| Compound | Symmetry | System | Functional | Remark | Result |
|---|---|---|---|---|---|
| missing oxygen atom near the interface of o-HfO₂(100) on a-SiO₂ | - | 5.7 Å into the amorphous SiO2 from interface 1, at a site bonded to 2 Si, Fermi level at the VBM of orthorhombic HfO2, against O2 molecules | HISS | one site in one model; includes a wider rearrangement of the stack; not converged with the cell's size; not checked against measurements | formation energy (charge -1) 12.19 eV; formation energy (charge -2) 17.98 eV |
| fluorinated (1̄11) facet of m-HfO₂ carrying 18.3 F per square nanometre | - | reaction Hf(CF3COO)2* + 2 F* → Hf vacancy + HfF2(CF3COO)2(g) at a top Hf atom (originally bonded to 6 F; already out on the surface, 6.3 Å from its lattice site), reconstructed surface, 1.31 nm² cell | rev-vdW-DF2//r2SCAN+rVV10 | not checked against measurements; the surface has many rebuilt forms, and lower ones may exist; the surface is metastable, as it has a lower form | desorption energy of the etch product 2.93 eV |
| NiSi | #62 | MnP-type phase, cell edges b < a < c, uniaxial strain ⊥ (001), laterally clamped | GGA-PBEsol | the structure may change to another form before the highest stress; not well converged with the k-mesh, so an early peak may not be real; past the first instability in r2SCAN | true tensile stress (at 18% tensile strain) 21.9 GPa; true tensile stress (at 19.5% tensile strain) 21.6 GPa; true tensile stress (at 21% tensile strain) 21.7 GPa; true tensile stress (at 21.8% tensile strain) 21.8 GPa; true tensile stress (at 22.5% tensile strain) 21.7 GPa; true tensile stress (at 22.9% tensile strain) 22.1 GPa |
| Si₄O₅N₂ layer on the (001) surface of silicon | - | Si atom (bonded to 2 O at 1.62 to 1.67 Å and 1 N at 1.75 Å; 1.4 Å from the defect's centre; 3.4 Å into the amorphous Si4O5N2 from the interface) at an O vacancy (charge 0; 4.7 Å into the amorphous Si4O5N2 from the interface) in a stack | HSE06 ΔSCF | atoms' shifts narrowly missed their lab check; one small model of the interface; the frozen core made Si's shifts 12% too large in test molecules; includes this model's interface dipole | core-level Si 2p binding-energy shift (relative to the mean line inside the Si without the defect) 2.85 eV |
| interstitial C at the Σ5 (310)[001] symmetric tilt grain boundary in fluorite CoSi2 | - | one solute atom per 0.89 nm² | GGA-PBEsol | not checked against measurements; it's nearly two separate defects in one place | segregation energy from its most stable form, which pushes one Co off its site into an interstice, in bulk CoSi2 (negative if bound) (most stable site) -1.03 eV |
| hexagonal 4H-SiC(112̄0), initially bare, with Br adsorbed at 7.5 per nm² | - | A = 1.07 nm² per surface cell | r2SCAN+rVV10 | from a provisional projection | mean Br-Si ICOHP (added Br bonded to 1 Si) -6.79 eV; mean Br-Si bond order ICOBI (added Br bonded to 1 Si) 0.90 |
| near-interface V_O at Si(001)/SiO₂, interface model 2 | - | 1.4 Å into the Si from interface 1, total charge 0, reaction: Si-Si + H2S → Si-SH + H-Si | HISS | one path at one site in one model; may include a change elsewhere in the stack; not checked against measurements | energy of the initial state relative to the neutral site alone and H2S in the gas 1.11 eV; energy of the transition state relative to the neutral site alone and H2S in the gas 2.46 eV; energy of the final state relative to the neutral site alone and H2S in the gas 0.5 eV |
| gaseous Ru(NMe2)2 | - | name: bis(dimethylamido)ruthenium | G0W0@ωB97X-D3(BJ)//ωB97X-D3(BJ) | not checked against measurements | binding energy of occupied level 1 (counted from the highest, with levels of like energy grouped) 6.6 eV; binding energy of occupied level 2 (counted from the highest, with levels of like energy grouped) 7.0 eV; binding energy of occupied level 3 (counted from the highest, with levels of like energy grouped) 7.4 eV; binding energy of occupied level 4 (counted from the highest, with levels of like energy grouped) 7.8 eV; binding energy of occupied level 5 (counted from the highest, with levels of like energy grouped) 8.0 eV; binding energy of occupied level 6 (counted from the highest, with levels of like energy grouped) 8.4 eV |
| 2×1-reconstructed (100) face of silicon with one hydrogen atom chemisorbed on every dimer atom | - | band of the bend of SiH bonded to three Si (8 modes per cell) at the reacting site after the step Si-H* + Hf(MeCp)2Me(OMe) → Si-Hf(MeCp)2(OMe)* + CH4, A_cell = 1.2 nm² | r2SCAN+rVV10 | the product may have lower forms | harmonic wavenumber of the band's lowest mode 594 cm-1; harmonic wavenumber of the band's highest mode 693 cm-1 |
| hexagonal SiC (4H, P6₃mc) with 3.0×10²¹ Be atoms/cm³ occupying 6.25% of the C positions | - | r2SCAN cell dimensions of the dopant-free crystal, periodic neutral dopants, k site 4-fold coordinated by Si, local point group 3m, spin-orbit effects excluded | HSE06 on r2SCAN geometries | not checked against measurements; another form is close in energy, and other methods may prefer it; the valence band edge is ill-defined | calculated mean energy of the minority-spin Be p level in the gap (above the valence band edge) 0.75 eV; calculated bottom of the minority-spin Be p level in the gap (above the valence band edge) 0.41 eV; calculated top of the minority-spin Be p level in the gap (above the valence band edge) 0.95 eV; filling of the minority-spin Be p level in the gap 90 %; share on Be of the minority-spin Be p level in the gap 29 % |
| In-Ga-Zn oxide (amorphous, 4:1:1 metal atomic ratio) | - | O atom (bonded to 2 In and 1 Zn at 2.01 to 2.06 Å), quenched, defect-free, sample ID 6 | r2SCAN with semicore states | such values missed their lab check; a learned potential made the glass; the sign means little, as η is near 1 | quadrupole coupling C_Q of ¹⁷O -5.67 MHz |
| the reaction RuCl2(CO)3* → RuCl2(CO)2* + CO* on Ru(0001) precovered with 15.7 Zn per nm² | - | 1.02 nm² cell | harmonic transition-state theory on r2SCAN+rVV10//rev-vdW-DF2 | the same calculation in rev-vdW-DF2 missed its lab check on clean surfaces' barriers; may be too fast, as any rise to the separated fragments isn't counted | log10 of the reaction probability per collision from the gas (300 °C) 0.0 |